Computed values

MnRh2Al (Fm-3m) was studied in RPA@PBEsol (remark: doubtful: it includes the strain energy of another functional's geometry), where its enthalpy of formation equals -0.75 eV atom⁻¹.
InGaS2 (R3m) was studied in HSE06+D3(BJ) (remark: doubtful), where its average electron effective mass equals 0.47 m_0.